Calculated properties

Within DFT-PBE, VRuSi [F-43m] is found to have a lowest optical phonon at the zone centre (negative if imaginary) of 199.5 cm⁻¹.
CoVSi4 [R-3m] was studied in PET-OMat-S (machine-learned potential), where its volume equals 14.0 Å³ per atom.
Within DFT-r2SCAN, sillimanite (Al2SiO5) [Pnma] is found to have a longest distance from Al to its first shell of neighbours of 1.950 Å.
MoFeP [Pnma] was studied in DFT-PBEsol, where its density of states within about 0.4 eV of the Fermi level equals 0.806 states/eV per atom.
Within DFT-PBEsol, CoCu2Al3 [Fmm2] (at a pressure of 2.5 GPa) is found to have a longest distance from Co to its first shell of neighbours of 3.100 Å and a change in volume of -2.425 %.
Within DFT-PBE, Sn2Ge3SiN8 [Pm] (biaxially strained by +1% in the (001) plane) (remark: doubtful) is found to have a hole mass (harmonic mean over directions) of 1.797 m_e.
Within DFT-PBE, PtAuIn2Ge2 [R-3m] is found to have a density of states within about 0.2 eV of the Fermi level of 0.398 states/eV per atom.
Within DFT-PBEsol, Sm2ZnVO6 [P4/mmm] (remark: doubtful) is found to have a density of states within about 0.2 eV of the Fermi level of 1.647 states/eV per atom.